Within WC, In2SrSe4 [I422, tetragonal] is found to have an elastic constant C13 of 17.21 GPa, an elastic constant C33 of 87.79 GPa, an elastic constant C44 of 16.91 GPa, a Poisson's ratio (Hill average) of 0.261, a longitudinal speed of sound in a polycrystal of 3.244 km/s and a transverse speed of sound in a polycrystal of 1.845 km/s.
Within GGA-PBEsol, Ca2HFCl2 [P-4m2, tetragonal] is found to have an elastic constant C13 of 41.22 GPa, an elastic constant C33 of 59.22 GPa, an elastic constant C44 of 35.02 GPa, a Poisson's ratio (Hill average) of 0.268, a longitudinal speed of sound in a polycrystal of 5.638 km/s and a transverse speed of sound in a polycrystal of 3.176 km/s.
Within GGA-PBEsol, AlTa [P-6m2, hexagonal] is found to have an elastic constant C13 of 79.65 GPa, an elastic constant C33 of 329.6 GPa, an elastic constant C44 of 104.6 GPa, a Poisson's ratio (Hill average) of 0.254, a longitudinal speed of sound in a polycrystal of 5.335 km/s and a transverse speed of sound in a polycrystal of 3.062 km/s.
ordered AlAs0.5Sb0.5 [R3m, rhombohedral] was studied in r2SCAN meta-GGA, where its elastic constant C13 equals 32.38 GPa, its elastic constant C33 equals 130.8 GPa, its elastic constant C44 equals 33.12 GPa, its Poisson's ratio (Hill average) equals 0.255, its Vickers hardness (empirical estimate) equals 5.653 GPa and its longitudinal speed of sound in a polycrystal equals 5.343 km/s.
KHI2 [I4/mcm, tetragonal] was studied in vdW-DF3-opt1, where its elastic constant C13 equals 7.85 GPa, its elastic constant C33 equals 16.27 GPa, its elastic constant C44 equals 4.52 GPa, its Poisson's ratio (Hill average) equals 0.287, its longitudinal speed of sound in a polycrystal equals 2.465 km/s and its transverse speed of sound in a polycrystal equals 1.347 km/s.
NbB2 [R-3m] was studied in r2SCAN meta-GGA, where its elastic constant C13 equals 106.2 GPa, its elastic constant C33 equals 686.4 GPa, its elastic constant C44 equals 179.0 GPa, its Poisson's ratio (Hill average) equals 0.235, its longitudinal speed of sound in a polycrystal equals 8.610 km/s and its transverse speed of sound in a polycrystal equals 5.065 km/s.
Within HSE06 hybrid DFT, AuSc2Mg [P4/mmm, tetragonal] is found to have an elastic constant C13 of 49.04 GPa, an elastic constant C33 of 90.61 GPa, an elastic constant C44 of 57.78 GPa, a Poisson's ratio (Hill average) of 0.234, a longitudinal speed of sound in a polycrystal of 4.670 km/s and a transverse speed of sound in a polycrystal of 2.752 km/s.
AlMnCr [I4mm, tetragonal] was studied in HISS, where its elastic constant C13 equals 128.6 GPa, its elastic constant C33 equals 356.9 GPa, its elastic constant C44 equals 147.9 GPa, its Poisson's ratio (Hill average) equals 0.207, its longitudinal speed of sound in a polycrystal equals 8.033 km/s and its transverse speed of sound in a polycrystal equals 4.883 km/s.
Within vdW-DF3-opt2, BiTeF [P3m1, trigonal] is found to have an elastic constant C13 of 25.46 GPa, an elastic constant C33 of 24.20 GPa, an elastic constant C44 of 13.31 GPa and a Poisson's ratio (Hill average) of 0.300.
ZnCaAsH [R-3m, rhombohedral] was studied in GGA-PBEsol, where its elastic constant C13 equals 26.08 GPa, its elastic constant C33 equals 102.2 GPa, its elastic constant C44 equals 42.39 GPa, its Poisson's ratio (Hill average) equals 0.204, its longitudinal speed of sound in a polycrystal equals 5.207 km/s and its transverse speed of sound in a polycrystal equals 3.176 km/s.
Hf3Si3N8 [R-3m] was studied in GGA-PBEsol, where its elastic constant C13 equals 151.7 GPa, its elastic constant C33 equals 476.8 GPa, its elastic constant C44 equals 84.65 GPa, its Poisson's ratio (Hill average) equals 0.324, its longitudinal speed of sound in a polycrystal equals 6.719 km/s and its transverse speed of sound in a polycrystal equals 3.431 km/s.
Within HSE06 hybrid DFT, Au5Mn [P-62m, hexagonal] is found to have an elastic constant C13 of 96.12 GPa, an elastic constant C33 of 203.2 GPa, an elastic constant C44 of 21.43 GPa, a largest spin moment on one atom of 4.616 μB, a Poisson's ratio (Hill average) of 0.396 and a longitudinal speed of sound in a polycrystal of 3.240 km/s.